First-principles data

[r²SCAN+rVV10] ordered Sr0.75Ca0.25Br2 [R-3m]: average QTAIM charge of Sr = 1.59 e, average QTAIM charge of Ca = 1.58 e, average QTAIM charge of Br = -0.79 e
[r²SCAN+rVV10] RbAgYBr5 [C2/c]: average QTAIM charge of Rb = 0.86 e, average QTAIM charge of Ag = 0.50 e, average QTAIM charge of Y = 2.10 e, average QTAIM charge of Br = -0.69 e
[r²SCAN+rVV10] K3Sc2NpTe6 [C2/m]: average QTAIM charge of K = 0.79 e, average QTAIM charge of Sc = 1.72 e, average QTAIM charge of Np = 1.67 e, average QTAIM charge of Te = -1.25 e
[r²SCAN+rVV10] C24H40N2O12 [P-1]: average QTAIM charge of C = 0.30 e, average QTAIM charge of H = 0.25 e, average QTAIM charge of O = -1.24 e, average QTAIM charge of N = -1.12 e
[r²SCAN+rVV10] Ba2CaIn2Bi4 [C2/m]: average QTAIM charge of Ba = 1.28 e, average QTAIM charge of Ca = 1.38 e, average QTAIM charge of In = 0.14 e, average QTAIM charge of Bi = -1.05 e
[r2SCAN] sodium tetrafluoroberyllate [P21/c]: average QTAIM charge of Na = 0.91 e, average QTAIM charge of Be = 1.78 e, average QTAIM charge of F = -0.90 e
[r2SCAN] Pd2NbIn [P4/mmm]: average QTAIM charge of Pd = -0.77 e, average QTAIM charge of Nb = 1.03 e, average QTAIM charge of In = 0.51 e
[r2SCAN] Hf3Co2Ir [P4/mmm]: average QTAIM charge of Hf = 1.50 e, average QTAIM charge of Co = -1.30 e, average QTAIM charge of Ir = -1.90 e